{"formula": "OH/NH-terminated β-Si3N4(0001) (6.0 and 6.0 nm⁻², respectively)", "case": "ordered monolayer of the silanetriol C7H10O3Si (O-H* + R-Si(OH)3 → O-Si(OH)2R* + H2O, R = benzyl), 4 molecules/nm², 2 per cell", "xc": "optB88-vdW on rev-vdW-DF2 geometries", "remark": "not checked against measurements; the silanes aren't cross-linked; the uncoated surface has a lower, rebuilt form", "monolayer formation energy per molecule from the uncoated substrate and the vapor (negative values favorable) [eV]": -1.08}
{"formula": "4H-SiC(0001) surface with 1 ML OH (one per outermost Si atom)", "case": "ordered monolayer of the aminosilane C10H16F9NSi (O-H* + R-SiMe2(NMe2) → O-SiMe2R* + HNMe2, R = 1H,1H,2H,2H-perfluorohexyl), 2.04 molecules/nm², 1 per cell", "xc": "rev-vdW-DF2", "remark": "not checked against measurements; on the hexagonally stacked one of this polytype's two terraces", "monolayer formation energy per molecule from the uncoated substrate and the vapor (negative values favorable) [eV]": -0.76, "area-normalised energy of reaction between the uncoated substrate and the vapour (negative when exothermic) [eV/nm²]": -1.5}